DFT results

Y₄C₇ [No. 14]; r²SCAN; shear modulus 66 GPa; Young's modulus 167 GPa